At the r2SCAN+rVV10 level, the etch step (*NH)SiF3 + H2O(g) → *NH2 + SiF3(OH)(g) (H2O breaking the last Si-N back bond) on low-cristobalite SiO2(101) carrying 4.9 single silanol (≡Si–OH) sites per nm² (1.63 nm² cell) (remark: not checked against measurements; a better way to the gas may need less) shows a desorption energy of the gas-phase product of 1.03 eV.
According to HSE06-D3(BJ)//r2SCAN+rVV10 with a ωB97M-V cluster correction, the etch step (*Si)2(*SiH)Si(NH2) + HF(g) + H2O(g) → (*Si)(*SiH)SiF(NH2) + *SiH + H2O(g) (HF breaking the Si-Si back bond, with H2O as the proton's relay) on Si(100)-2×1 with each dimer capped by one NH2 and one H and all NH2 aligned along one side of the row (1.18 nm² cell) (remark: not checked against measurements; a better way to the gas may need less) has a desorption energy of the gas-phase product of 0.33 eV.